## InGa2 [I4/mmm]
r²SCAN results
optical dielectric constant (real part, 633 nm): -52
absorptive part ε2 of the complex permittivity for 633 nm light: 19

## MnCuAu₂ [#139]
r²SCAN results
magnetization M: 0.00 μB/atom

## CrB4 [Pnnm]
r²SCAN results
dip position in the reflection spectrum: 540 nm
reflectivity at the dip wavelength: 43 %

## CdPd2PtO6 [Cmmm]
r²SCAN results
occupation n_2p per O atom: 4.9
occupied O 2p band centre relative to EF: -4.58 eV

## Ba₃Ga(BO₃)₃ [#148]
r²SCAN results
K/G: 2.06
longitudinal wave velocity: 5.50 km/s
transverse sound velocity: 2.99 km/s
mean sound velocity vm: 3.33 km/s
Debye temperature: 421 K
minimum lattice thermal conductivity: 1.1 W/mK

## Y₃RhPd₂In₂Sn [#38]
r²SCAN results
average QTAIM charge of Y: 1.68 e
average QTAIM charge of Rh: -1.25 e
average QTAIM charge of Pd: -1.53 e
average QTAIM charge of In: -0.22 e
average QTAIM charge of Sn: -0.31 e

## AlB2-type ThNi₂
r²SCAN results
minimum Ni–Ni interatomic distance: 2.35 angstrom
closest Th–Ni contact distance: 3.02 angstrom

## Na₂Mn₂O₃ [#96]
r2SCAN+U results
average QTAIM charge of Na: 0.86 e
average QTAIM charge of Mn: 1.36 e
average QTAIM charge of O: -1.47 e

## indium oxide (In₂O₃) [#12]
r²SCAN results
electron density-of-states effective mass: 0.19 m₀
NC (300 K): 2.1e+18 cm^-3
gap to the next-higher conduction band: 3.64 eV
valence-band hole effective mass: 4.9 m₀
hole density-of-states effective mass: 9.1 m₀
valence band effective density of states Nv at 300 K: 6.9e+20 cm^-3

## Ba₃Ga₂O₆ [#139]
GW (G₀W₀@r2SCAN) results
computed energy gap: 2.66 eV

## ordered W₀.₂₅Mo₀.₇₅Te₀.₅Se₁.₅ [#187]
r2SCAN+rVV10 results
occupation n_5p per Te atom: 4.0
occupied Te 5p band center relative to the valence band maximum: -3.26 eV
occupation n_4p per Se atom: 4.2
occupied Se 4p band center relative to the valence band maximum: -3.86 eV

## La3PdAg2 [Cmmm]
r²SCAN results
La 5d projected DOS at the Fermi level (states/eV per La atom): 1.09
La 4f projected DOS at the Fermi level (states/eV per La atom): 0.13
Pd 4d projected DOS at the Fermi level (states/eV per Pd atom): 0.19
Ag 4d projected DOS at the Fermi level (states/eV per Ag atom): 0.071

## LiTiCl4 [P2/m]
r2SCAN+U+rVV10 results
closest Ti–Cl contact distance: 2.37 angstrom
closest Li–Cl contact distance: 2.52 angstrom

## C2H12N6O6S2Zn [Fdd2]
r2SCAN+rVV10 shifted to the HSE06 gap results
refractive index for 589 nm light polarised parallel to the a-axis: 1.59
refractive index n along [010] at λ = 589 nm: 1.62
refractive index for 589 nm light polarised parallel to the c-axis: 1.63

## Ca₈Sb₅Br [#82]
r2SCAN+rVV10 results
principal component of the electric field gradient at the bromine site: -1.14 ×10²¹ V/m²
(Vxx − Vyy)/Vzz at the Br site: 0.00
abs(CQ) for Br: 8.50 MHz
Br NQR frequency ν_NQR (highest line): 4.25 MHz

## V₆W₃Ru [#11]
r²SCAN results
ΔEf: -0.18 eV/atom